Simulation summary

r²SCAN+rVV10 predicts that InP(110) (initially clean) + 6.1 HCl(ads) per nm² (1.47 nm² slab cell) (remark: a rebuilt layer, which a real surface needn't reach; from a provisional projection) has an average ICOHP per intact In–P backbond prior to modification, for raised surface In coordinated to 2 added Cl of -5.06 eV and a mean ICOHP of unbroken In–P backbonds after surface modification (lifted surface In bound to 2 added Cl) of -4.20 eV.